Calculated properties

According to r2SCAN (VASP, on a learned potential's structure, coarse mesh), Cu Σ5(210) GB + C_i (site 1, ×2 cell) has an E_seg per defect of -0.9 eV and a GB energy of 0.5 J/m^2. According to PET-MAD (a learned potential), a Σ13(510) Mo grain boundary with C at interstitial site 1 has an E_seg per defect of -2.19 eV, a GB energy of 0.3 J/m^2 and an excess volume per unit area of 0.277 Å.